[LDA] tetragonal YZn2Si2 (P4/mmm): atomic volume = 16.5 Å3/atom
[r2SCAN] cubic InPtRhMn (F-43m): ρ = 12.31 g cm⁻³, average nearest-neighbor distance ⟨dNN⟩ = 2.737 Å, unit cell dimension a = 6.320 Å, average nearest-neighbor distance at the 8-coordinate In site = 2.737 Å
[optB88-vdW] trigonal TiSeTe (P-3m1): electronic density of states near the Fermi level (within about 0.2 eV) = 0.492 states/eV per atom
[AM05] trigonal Mn3BeTe4 (P3m1) (remark: not the ground state): electronic density of states near the Fermi level (within about 0.2 eV) = 0.570 states/eV per atom, spin polarisation of the electronic states near the Fermi level = -86.24 %, largest atomic spin magnetic moment = 4.305 μ_B
[LDA] tetragonal AlRh2Nb (P4/mmm) (remark: doubtful: it includes the strain energy of another functional's geometry): ΔEf = -0.79 eV/atom
[SevenNet-0+D3(BJ) (machine-learned potential)] orthorhombic GaInS2Se (Cmc2_1): ΔEf = -0.68 eV/atom
[r2SCAN+D3(BJ)] MgLi4P2 (P42/mnm): ΔEf = -0.75 eV/atom
[PBEsol] tetragonal InSc2Y3N6 (P4/mmm) (remark: without LO-TO splitting): ω_max(Γ) = 633 cm⁻¹